Computed values

- AgBiTe2 [R-3m, No. 166]: HSE06 calculated band gap 0.29 eV [lab value: AgBiTe2 (rocksalt (B1), Fm-3m): band gap = 0.3 eV]
- ZnGeN2 [Pna2_1, No. 33], temperature: 300: Boltzmann equation in PET-MAD, on a structure that the potential relaxed and DFT didn't mean lattice thermal conductivity at 300 K by the Boltzmann equation in a learned potential 66.52 W/(m K), lattice thermal conductivity in its best direction at 300 K by the Boltzmann equation in a learned potential 70.71 W/(m K), lattice thermal conductivity in its worst direction at 300 K by the Boltzmann equation in a learned potential 62.62 W/(m K), ratio of the best direction's lattice thermal conductivity to the worst's at 300 K by the Boltzmann equation in a learned potential 1.13, mean lattice thermal conductivity with one isotope of each element at 300 K by the Boltzmann equation in a learned potential 72.57 W/(m K), mean width of the phonons, as a share of their frequency, at 300 K by the Boltzmann equation in a learned potential 0.70 %